DFT results

HSE03 predicts that tetragonal Pt4NiAg (P4/mmm, tetragonal) has a magnetic moment of 0.36 μB/atom.

GGA-PBEsol predicts that a film with its surfaces parallel to the (110) planes of RuPt3 (about 10 Å thick ({100} on the underlying cubic axes), with Au for the outermost Pt) has a magnetic moment of 0.17 μB/atom.

GGA-PBEsol gives tetragonal WFe2Ni (I-4m2, tetragonal) a magnetic moment of 0.65 μB/atom.

WC predicts that orthorhombic MnFe2PtNi4 (Amm2, orthorhombic) has a magnetic moment of 1.53 μB/atom.

PBEsol+SOC gives the tetragonal MnFe7 (100) surface (I4/mmm, tetragonal) (3.9 Å film) (remark: doubtful) a magnetic moment of 2.41 μB/atom.

GGA-PBEsol gives the trigonal Co2In3 (10-10) surface (P-3m1, trigonal) (11.3 Å film) a magnetic moment of 0.16 μB/atom.

HSE06 predicts that the (110) surface of MnNi2Ga3 (P4/mmm) (3.9 Å film) (remark: doubtful) has a magnetic moment of 0.64 μB/atom.

GGA-PBEsol predicts that the tetragonal MnFe3Ni2 (110) surface (P4mm, tetragonal) (8.0 Å film) has a magnetic moment of 2.18 μB/atom.